{"formula": "BaAg5(11-21)/hexagonal GaN(11-20)", "xc": "r2SCAN+rVV10 with HSE06 band edges", "remark": "this method failed a lab check: a barrier's change between two metals on one substrate", "electron injection barrier [eV]": 1.17, "hole injection barrier [eV]": 2.03}
{"formula": "In impurity on the Si site at the Al(001)/Si(001) interface", "case": "1.69×10¹⁴ per cm²", "xc": "DFT-r2SCAN", "remark": "another sort of site lies lower; a lone dopant may differ; an idealized interface; this method failed its lab check", "electron SBH [eV]": 0.61, "φB,p [eV]": 0.17}